r²SCAN+rVV10 run on tetragonal (P42/nmc) Hf0.5Zr0.5O2 with La on 6.25% of the cation sites and P on 6.25% of the cation sites, stress-free, one quasi-random Hf14Zr14La2P2O64 cell (remark: the tetragonal cell is distorted, and is tetragonal only on average) finished: effective CN of P = 4.0, mean bond distance of P to its bonded neighbours = 1.560 angstrom, effective CN of O = 2.9, mean bond distance of O to its bonded neighbours = 2.063 angstrom
r²SCAN+rVV10 run on rutile TiO2 with 1 Al for Ti and 1 P for Ti in 8 formula units, lowest arrangement found, stress-free, space group P1 (remark: not checked against measurements) finished: effective coordination number (ECN) of phosphorus = 4, maximum P displacement from the ideal position = 0.65 angstrom, average Al–ligand bond length = 1.913 angstrom, smallest nearest-neighbor distance around Al = 1.854 angstrom, effective coordination number (ECN) of aluminum = 5.9, maximum Al displacement from the ideal position = 0.06 angstrom
r²SCAN+rVV10 run on anatase TiO₂:P,N (2 P replacing Ti, 2 N replacing O, 8-formula-unit cell), lowest arrangement found, stress-free, space group P21 (remark: not checked against measurements) finished: effective coordination number (ECN) of phosphorus = 3.9, maximum P displacement from the ideal position = 1.00 angstrom, maximum O displacement from the ideal position = 0.92 angstrom, maximum N displacement from the ideal position = 0.22 angstrom
r²SCAN+rVV10 run on Hf₀.₅Zr₀.₅O₂ with the monoclinic P21/c structure and dual cation substitution by Y (9.38%) and P (9.38%), stress-free, one quasi-random Hf13Zr13Y3P3O64 cell (remark: a more distorted form of the stress-free monoclinic phase is lower) finished: effective CN of P = 4.5, mean bond distance of P to its bonded neighbours = 1.632 angstrom, effective CN of O = 2.8, mean bond distance of O to its bonded neighbours = 2.021 angstrom
r²SCAN+rVV10 run on (Ga + P)-doped rutile TiO₂ (8-f.u. cell, Ti sites substituted with 1 Ga and 1 P), lowest arrangement found, stress-free, space group Cm (remark: not checked against measurements; functionals give different space groups) finished: effective coordination number (ECN) of phosphorus = 4.9, maximum P displacement from the ideal position = 0.33 angstrom, average Ga–ligand bond length = 1.981 angstrom, smallest nearest-neighbor distance around Ga = 1.961 angstrom, effective coordination number (ECN) of gallium = 6, maximum Ga displacement from the ideal position = 0.08 angstrom